Relaxed structures from a DFT study of the asymmetric 61.9° grain boundary (1 -5 5)/(-7 -1 1) (Σ17) in fcc Cu

They can include metastable forms and reference structures, such as a clean host or a free molecule. Learned potentials proposed many of the starting structures, and made any amorphous part.

A form of the boundary (Cu180), relaxed in r2SCAN:
180
Lattice="7.5851 0 0.0015 1.2642 9.0281 0.0026 2.5212 1.4784 30.3406" pbc="T T T"
Cu 0 0 0
Cu 5.063 0.008 -0.001
Cu 2.528 3.547 0.502
Cu 5.057 3.547 0.501
Cu 7.585 3.547 0.502
Cu 2.528 7.074 1
Cu 5.056 7.074 1
Cu 7.585 7.074 1
Cu 1.264 1.59 1.496
Cu 3.792 1.59 1.496
Cu 6.321 1.59 1.496
Cu 1.264 5.151 2.017
Cu 3.792 5.151 2.017
Cu 6.32 5.151 2.017
Cu 3.792 8.647 2.498
Cu 6.32 8.647 2.498
Cu 8.849 8.647 2.498
Cu 2.528 3.203 2.987
Cu 5.056 3.203 2.987
Cu 7.584 3.203 2.987
Cu 2.527 6.738 3.545
Cu 5.056 6.738 3.545
Cu 7.584 6.738 3.544
Cu 1.263 1.193 3.961
Cu 3.791 1.193 3.96
Cu 6.32 1.193 3.961
Cu 1.263 4.843 4.529
Cu 3.792 4.843 4.529
Cu 6.32 4.843 4.528
Cu 3.791 8.274 5.055
Cu 6.32 8.274 5.055
Cu 8.848 8.274 5.055
Cu 2.527 2.804 5.399
Cu 5.055 2.804 5.399
Cu 7.584 2.804 5.399
Cu 2.527 6.389 6.272
Cu 5.055 6.389 6.271
Cu 7.584 6.389 6.271
Cu 1.262 0.951 6.439
Cu 3.791 0.951 6.439
Cu 6.319 0.951 6.439
Cu 1.262 4.273 6.885
Cu 3.791 4.273 6.885
Cu 6.319 4.273 6.885
Cu 3.791 8.236 7.564
Cu 6.319 8.236 7.564
Cu 8.848 8.236 7.564
Cu 2.526 2.341 8.057
Cu 5.055 2.341 8.057
Cu 7.583 2.342 8.057
Cu 2.526 4.718 8.865
Cu 5.054 4.718 8.865
Cu 7.583 4.719 8.864
Cu 2.527 7.055 9.244
Cu 5.056 7.054 9.244
Cu 7.584 7.056 9.245
Cu 1.262 0.554 9.422
Cu 3.791 0.554 9.423
Cu 6.319 0.555 9.422
Cu 1.262 3.009 10.154
Cu 3.79 3.008 10.155
Cu 6.319 3.009 10.155
Cu 3.791 5.538 10.803
Cu 6.319 5.538 10.803
Cu 8.848 5.538 10.803
Cu 3.791 8.039 11.143
Cu 6.319 8.039 11.143
Cu 8.848 8.039 11.143
Cu 2.526 1.413 11.578
Cu 5.055 1.413 11.578
Cu 7.583 1.414 11.578
Cu 2.527 3.895 12.178
Cu 5.055 3.895 12.178
Cu 7.584 3.895 12.178
Cu 2.527 6.445 12.727
Cu 5.055 6.445 12.727
Cu 7.584 6.445 12.727
Cu 2.527 8.893 13.158
Cu 5.056 8.893 13.158
Cu 7.584 8.893 13.158
Cu 3.792 2.304 13.627
Cu 6.32 2.305 13.627
Cu 8.848 2.304 13.627
Cu 3.792 4.813 14.166
Cu 6.32 4.813 14.166
Cu 8.848 4.813 14.166
Cu 3.792 7.315 14.713
Cu 6.32 7.315 14.712
Cu 8.848 7.315 14.713
Cu 2.528 0.743 15.167
Cu 5.056 0.743 15.17
Cu 7.584 0.743 15.17
Cu 2.528 3.2 15.627
Cu 5.056 3.2 15.627
Cu 7.585 3.2 15.627
Cu 2.528 5.702 16.174
Cu 5.056 5.702 16.174
Cu 7.585 5.702 16.174
Cu 2.528 8.21 16.713
Cu 5.057 8.21 16.713
Cu 7.585 8.21 16.713
Cu 3.792 1.622 17.182
Cu 6.321 1.622 17.182
Cu 8.849 1.622 17.181
Cu 3.793 4.069 17.613
Cu 6.321 4.069 17.613
Cu 8.849 4.07 17.613
Cu 3.793 6.619 18.162
Cu 6.321 6.619 18.162
Cu 8.85 6.619 18.162
Cu 3.793 9.101 18.762
Cu 6.321 9.101 18.762
Cu 8.85 9.101 18.762
Cu 2.528 2.475 19.196
Cu 5.057 2.475 19.196
Cu 7.585 2.476 19.197
Cu 2.529 4.977 19.537
Cu 5.057 4.977 19.537
Cu 7.586 4.977 19.537
Cu 5.057 7.506 20.185
Cu 7.586 7.506 20.185
Cu 10.115 7.506 20.185
Cu 5.057 9.96 20.917
Cu 7.586 9.961 20.917
Cu 10.114 9.96 20.918
Cu 3.793 3.459 21.095
Cu 6.321 3.46 21.096
Cu 8.849 3.459 21.096
Cu 3.794 5.795 21.475
Cu 6.322 5.797 21.475
Cu 8.85 5.796 21.475
Cu 3.793 8.172 22.283
Cu 6.322 8.173 22.283
Cu 8.85 8.173 22.283
Cu 2.529 2.278 22.776
Cu 5.057 2.278 22.776
Cu 7.586 2.278 22.776
Cu 5.058 6.242 23.455
Cu 7.586 6.242 23.455
Cu 10.114 6.242 23.455
Cu 5.057 9.563 23.901
Cu 7.586 9.563 23.901
Cu 10.114 9.563 23.901
Cu 3.793 4.126 24.069
Cu 6.321 4.125 24.069
Cu 8.849 4.125 24.068
Cu 3.793 7.711 24.941
Cu 6.321 7.711 24.941
Cu 8.85 7.711 24.941
Cu 2.529 2.241 25.285
Cu 5.057 2.24 25.285
Cu 7.585 2.241 25.285
Cu 5.056 5.671 25.811
Cu 7.585 5.671 25.811
Cu 10.113 5.671 25.811
Cu 5.057 9.321 26.379
Cu 7.585 9.321 26.379
Cu 10.113 9.321 26.379
Cu 3.792 3.776 26.795
Cu 6.321 3.776 26.795
Cu 8.849 3.776 26.795
Cu 3.792 7.312 27.353
Cu 6.32 7.312 27.353
Cu 8.849 7.312 27.352
Cu 2.528 1.868 27.841
Cu 5.056 1.868 27.841
Cu 7.585 1.868 27.841
Cu 5.056 5.363 28.323
Cu 7.584 5.363 28.323
Cu 10.113 5.363 28.323
Cu 5.056 8.925 28.844
Cu 7.584 8.925 28.844
Cu 10.113 8.925 28.844
Cu 3.792 3.44 29.34
Cu 6.32 3.44 29.339
Cu 8.848 3.44 29.34
Cu 3.791 6.967 29.838
Cu 6.32 6.967 29.838
Cu 8.848 6.967 29.838
Cu 5.05 1.478 30.338

A form of the boundary (Cu178), relaxed in r2SCAN:
178
Lattice="7.5851 0 0.0011 1.2642 9.0281 0.0004 2.5168 1.5119 30.1007" pbc="T T T"
Cu 0 0 0
Cu 2.528 0 0
Cu 5.062 0.001 -0.001
Cu 2.527 3.545 0.5
Cu 5.056 3.545 0.502
Cu 7.586 3.544 0.503
Cu 2.528 7.075 1.003
Cu 5.056 7.077 0.998
Cu 7.585 7.077 1.004
Cu 1.263 1.591 1.498
Cu 3.791 1.591 1.498
Cu 6.321 1.591 1.497
Cu 1.264 5.147 2.011
Cu 3.79 5.143 2.011
Cu 6.321 5.143 2.01
Cu 3.789 8.658 2.499
Cu 6.32 8.658 2.496
Cu 8.85 8.655 2.503
Cu 2.527 3.197 2.993
Cu 5.056 3.195 2.994
Cu 7.584 3.197 2.997
Cu 2.529 6.735 3.541
Cu 5.056 6.734 3.517
Cu 7.581 6.733 3.539
Cu 1.261 1.215 3.979
Cu 3.792 1.211 3.974
Cu 6.319 1.207 3.975
Cu 1.262 4.827 4.509
Cu 3.787 4.818 4.515
Cu 6.323 4.816 4.517
Cu 3.787 8.302 5.027
Cu 6.323 8.299 5.027
Cu 8.846 8.285 5.036
Cu 2.541 2.812 5.436
Cu 5.054 2.809 5.438
Cu 7.567 2.803 5.443
Cu 5.053 6.403 6.072
Cu 2.528 6.389 6.219
Cu 7.581 6.385 6.217
Cu 1.273 0.917 6.465
Cu 3.793 0.919 6.472
Cu 6.3 0.915 6.471
Cu 1.262 4.306 6.867
Cu 3.841 4.355 6.932
Cu 6.265 4.355 6.933
Cu 8.845 8.186 7.526
Cu 3.833 8.129 7.554
Cu 6.272 8.12 7.552
Cu 2.533 2.383 8.005
Cu 5.052 2.408 8.012
Cu 7.573 2.383 8.001
Cu 5.051 6.057 8.548
Cu 2.541 4.73 8.831
Cu 7.567 4.738 8.828
Cu 2.545 7.033 9.188
Cu 7.561 7.042 9.194
Cu 1.267 0.553 9.303
Cu 3.791 0.562 9.3
Cu 6.306 0.569 9.305
Cu 1.258 3.024 10.072
Cu 3.816 3.06 10.057
Cu 6.291 3.064 10.054
Cu 3.833 5.541 10.685
Cu 6.273 5.545 10.684
Cu 8.846 5.552 10.733
Cu 3.825 8.03 10.982
Cu 6.283 8.038 10.986
Cu 8.847 8.066 11.028
Cu 2.53 1.411 11.444
Cu 5.051 1.419 11.448
Cu 7.575 1.437 11.459
Cu 2.533 3.906 12.066
Cu 5.053 3.904 12.084
Cu 7.572 3.916 12.071
Cu 2.537 6.467 12.606
Cu 5.053 6.459 12.616
Cu 7.569 6.469 12.606
Cu 2.53 8.909 13.028
Cu 5.053 8.898 13.028
Cu 7.576 8.906 13.03
Cu 3.786 2.306 13.508
Cu 6.317 2.312 13.51
Cu 8.849 2.318 13.501
Cu 8.848 4.831 14.041
Cu 3.785 4.825 14.055
Cu 6.319 4.827 14.055
Cu 3.786 7.331 14.597
Cu 6.318 7.332 14.597
Cu 8.848 7.331 14.588
Cu 7.583 0.757 15.048
Cu 2.523 0.756 15.052
Cu 5.053 0.756 15.05
Cu 2.523 3.209 15.513
Cu 5.052 3.209 15.503
Cu 7.584 3.21 15.503
Cu 5.052 5.713 16.045
Cu 7.586 5.716 16.046
Cu 2.522 5.709 16.059
Cu 2.522 8.223 16.6
Cu 5.054 8.229 16.591
Cu 7.585 8.235 16.592
Cu 3.794 1.634 17.07
Cu 6.318 1.642 17.073
Cu 8.84 1.632 17.072
Cu 3.801 4.072 17.494
Cu 6.317 4.082 17.484
Cu 8.833 4.073 17.494
Cu 3.798 6.625 18.03
Cu 6.318 6.637 18.016
Cu 8.837 6.635 18.034
Cu 3.796 9.104 18.641
Cu 6.319 9.122 18.653
Cu 8.84 9.13 18.657
Cu 2.524 2.475 19.072
Cu 5.088 2.503 19.115
Cu 7.545 2.51 19.119
Cu 2.525 4.988 19.367
Cu 5.098 4.996 19.417
Cu 7.538 5 19.415
Cu 5.08 7.476 20.046
Cu 7.555 7.481 20.043
Cu 10.112 7.517 20.028
Cu 5.064 9.972 20.796
Cu 7.58 9.979 20.8
Cu 10.104 9.988 20.797
Cu 3.81 3.499 20.906
Cu 8.825 3.508 20.913
Cu 3.803 5.803 21.272
Cu 8.83 5.811 21.27
Cu 6.319 4.484 21.552
Cu 6.318 8.132 22.088
Cu 3.798 8.158 22.099
Cu 8.837 8.157 22.096
Cu 5.098 2.421 22.548
Cu 7.537 2.412 22.546
Cu 2.526 2.355 22.574
Cu 5.105 6.186 23.168
Cu 7.53 6.185 23.168
Cu 10.109 6.235 23.234
Cu 5.07 9.626 23.629
Cu 7.577 9.622 23.629
Cu 10.097 9.624 23.635
Cu 3.79 4.156 23.883
Cu 8.842 4.152 23.882
Cu 6.317 4.137 24.028
Cu 3.803 7.737 24.658
Cu 6.317 7.732 24.662
Cu 8.829 7.729 24.664
Cu 5.048 2.241 25.074
Cu 7.583 2.238 25.073
Cu 2.524 2.256 25.064
Cu 5.047 5.725 25.583
Cu 7.583 5.723 25.585
Cu 10.109 5.714 25.591
Cu 5.051 9.334 26.126
Cu 7.579 9.33 26.127
Cu 10.11 9.325 26.122
Cu 3.79 3.808 26.562
Cu 6.315 3.807 26.583
Cu 8.842 3.806 26.559
Cu 3.787 7.344 27.104
Cu 6.314 7.346 27.106
Cu 8.844 7.344 27.107
Cu 2.521 1.885 27.597
Cu 5.05 1.883 27.604
Cu 7.581 1.882 27.601
Cu 5.049 5.398 28.09
Cu 7.58 5.397 28.09
Cu 10.107 5.393 28.089
Cu 5.049 8.949 28.603
Cu 7.579 8.949 28.602
Cu 10.107 8.949 28.603
Cu 3.785 3.463 29.096
Cu 6.315 3.464 29.102
Cu 8.842 3.466 29.098
Cu 3.784 6.996 29.598
Cu 6.314 6.995 29.598
Cu 8.844 6.996 29.6

A form of the boundary (Cu182), relaxed in r2SCAN:
182
Lattice="7.5851 0 0.0031 1.2642 9.0281 -0.008 -1.2667 -3.8659 30.755" pbc="T T T"
Cu 2.529 1.775 0.249
Cu 5.056 1.775 0.255
Cu 7.586 1.776 0.256
Cu 2.529 5.309 0.747
Cu 5.058 5.307 0.753
Cu 7.584 5.307 0.752
Cu 2.528 8.85 1.245
Cu 5.057 8.851 1.249
Cu 7.586 8.851 1.251
Cu 1.266 3.371 1.754
Cu 3.792 3.371 1.754
Cu 6.321 3.365 1.768
Cu 1.266 6.892 2.245
Cu 3.794 6.894 2.246
Cu 6.321 6.894 2.25
Cu 2.529 1.427 2.745
Cu 5.06 1.427 2.757
Cu 7.584 1.428 2.758
Cu 2.529 4.955 3.274
Cu 5.062 4.953 3.265
Cu 7.583 4.951 3.264
Cu 2.528 8.489 3.729
Cu 5.059 8.49 3.734
Cu 7.587 8.482 3.732
Cu 1.269 3.038 4.259
Cu 3.791 3.04 4.257
Cu 6.323 3.03 4.313
Cu 1.268 6.522 4.747
Cu 3.791 6.526 4.745
Cu 6.324 6.53 4.76
Cu 2.532 1.062 5.218
Cu 5.081 1.064 5.224
Cu 7.564 1.058 5.228
Cu 5.064 4.627 5.813
Cu 7.581 4.623 5.814
Cu 2.531 4.605 5.929
Cu 2.525 8.137 6.189
Cu 5.082 8.134 6.201
Cu 7.57 8.134 6.213
Cu 1.189 2.608 6.68
Cu 3.874 2.612 6.677
Cu 6.324 2.681 6.932
Cu 1.227 6.334 7.25
Cu 3.833 6.343 7.247
Cu 6.325 6.253 7.353
Cu 0.003 0.616 7.691
Cu 2.528 0.573 7.683
Cu 5.058 0.63 7.692
Cu 4.979 4.391 8.307
Cu 7.669 4.386 8.307
Cu 2.535 2.828 8.551
Cu 2.534 5.117 8.783
Cu 2.527 7.741 8.939
Cu 5.06 7.777 8.923
Cu 7.59 7.795 8.918
Cu 1.232 1.18 9.725
Cu 3.83 1.179 9.732
Cu 6.324 1.218 9.682
Cu 6.324 3.571 10.199
Cu 1.218 3.643 10.33
Cu 3.849 3.64 10.332
Cu 6.329 6.024 10.283
Cu 1.212 6.147 10.517
Cu 3.854 6.141 10.519
Cu 5.067 -0.529 11.027
Cu -0.008 -0.467 11.059
Cu 2.531 -0.473 11.056
Cu 2.531 2.026 11.695
Cu 5.077 2.004 11.707
Cu 7.574 2.019 11.711
Cu 2.533 4.581 12.171
Cu 5.094 4.561 12.164
Cu 7.559 4.562 12.165
Cu 2.532 6.995 12.567
Cu 5.077 6.972 12.554
Cu 7.574 6.969 12.558
Cu 1.269 0.413 13.103
Cu 3.8 0.397 13.09
Cu 6.321 0.389 13.105
Cu 3.799 2.942 13.647
Cu 1.269 2.946 13.652
Cu 6.324 2.933 13.672
Cu 1.266 5.42 14.149
Cu 3.803 5.421 14.146
Cu 6.324 5.417 14.166
Cu 0.003 -1.171 14.594
Cu 2.538 -1.167 14.591
Cu 5.059 -1.172 14.603
Cu 0.004 1.312 15.096
Cu 2.539 1.318 15.092
Cu 5.057 1.308 15.1
Cu 2.538 3.825 15.652
Cu 5.056 3.815 15.659
Cu 7.592 3.821 15.656
Cu 2.536 6.305 16.149
Cu 5.057 6.3 16.16
Cu 7.592 6.304 16.158
Cu 1.271 -0.284 16.586
Cu 3.793 -0.288 16.606
Cu 6.33 -0.286 16.603
Cu 1.271 2.2 17.08
Cu 3.796 2.191 17.105
Cu 6.327 2.188 17.1
Cu 1.275 4.744 17.647
Cu 6.326 4.72 17.649
Cu 3.795 4.736 17.662
Cu 5.064 -1.862 18.185
Cu 0.021 -1.836 18.194
Cu 2.518 -1.839 18.198
Cu 0.036 0.571 18.587
Cu 2.501 0.572 18.588
Cu 5.062 0.552 18.581
Cu 0.021 3.115 19.041
Cu 2.519 3.129 19.045
Cu 5.064 3.107 19.057
Cu 5.064 5.606 19.696
Cu 7.603 5.6 19.693
Cu 2.528 5.662 19.725
Cu 3.742 -1.008 20.233
Cu 6.383 -1.014 20.235
Cu 3.746 1.494 20.42
Cu 6.377 1.49 20.422
Cu 1.266 -0.891 20.469
Cu 1.271 1.562 20.553
Cu 3.765 3.954 21.02
Cu 6.363 3.953 21.027
Cu 1.272 3.916 21.07
Cu 0.005 -2.662 21.834
Cu 2.535 -2.644 21.829
Cu 5.068 -2.608 21.813
Cu 5.061 0.016 21.969
Cu 5.061 2.305 22.201
Cu -0.074 0.747 22.445
Cu 2.616 0.742 22.445
Cu 2.537 4.503 23.06
Cu 7.592 4.518 23.061
Cu 5.067 4.56 23.069
Cu 1.27 -1.12 23.399
Cu 3.762 -1.21 23.505
Cu 6.368 -1.201 23.502
Cu 1.271 2.452 23.82
Cu 3.721 2.521 24.075
Cu 6.407 2.525 24.072
Cu 0.026 -3.001 24.539
Cu 2.514 -3.001 24.551
Cu 5.071 -3.004 24.563
Cu 5.064 0.529 24.823
Cu 0.014 0.51 24.938
Cu 2.531 0.506 24.939
Cu 0.032 4.075 25.524
Cu 2.514 4.069 25.528
Cu 5.063 4.071 25.534
Cu 1.271 -1.397 25.992
Cu 3.804 -1.393 26.006
Cu 6.328 -1.389 26.004
Cu 1.272 2.103 26.439
Cu 3.804 2.093 26.495
Cu 6.326 2.095 26.493
Cu 2.536 -3.357 27.018
Cu 5.067 -3.356 27.023
Cu 0.008 -3.348 27.019
Cu 0.013 0.182 27.488
Cu 2.533 0.18 27.486
Cu 5.066 0.178 27.478
Cu 0.011 3.705 27.994
Cu 2.535 3.706 27.995
Cu 5.066 3.707 28.007
Cu 1.274 -1.76 28.502
Cu 3.802 -1.761 28.506
Cu 6.33 -1.759 28.507
Cu 1.274 1.768 28.984
Cu 3.803 1.762 28.998
Cu 6.329 1.762 28.998
Cu 1.273 5.31 29.493
Cu 3.802 5.31 29.495
Cu 6.331 5.311 29.499
Cu 0.011 -0.174 29.999
Cu 2.538 -0.173 29.999
Cu 5.066 -0.176 30.005
Cu 0.01 3.357 30.496
Cu 2.539 3.358 30.496
Cu 5.067 3.359 30.503
